First-principles data

| crystal | system | theory | remark | result |
|---|---|---|---|---|
| carbon vacancy close to the interface between an Al2O3 overlayer and 4H-SiC(0001) | site bound to 4 Si in 4H-SiC, 1.4 Å from interface 1, where its (0001) silicon face meets Al2O3 | HSE06 | one site in one model; a metastable level; the defect moves or rebonds away from this site; this method missed its lab check; includes rebonding | optical charge-transition level from charge 0 to +1, relative to the 4H-SiC VBM 0.43 eV; relaxation energy after the vertical transition from charge 0 to +1 1.37 eV; mass-weighted distortion ΔQ (+1/0) 12.8 amu^½ Å |
| near-interfacial O_i defect in the SiO2-on-4H-SiC(1-100) structure | bonded to 1 C + 1 Si at q = +1 and to 2 Si at q = -2, 4H-SiC, 0.0 Å from interface 2 | HSE06 | one site in one model; a metastable level; its rebonding leaves an atom further out short of a bond; the defect moves or rebonds away from this site; its depth differs with its charge; this method missed its lab check; includes rebonding | optical charge-transition level from charge -1 to -2, relative to the 4H-SiC VBM 3.02 eV; relaxation energy after the vertical transition from charge -1 to -2 0.80 eV; mass-weighted distortion ΔQ (-1/-2) 19.3 amu^½ Å |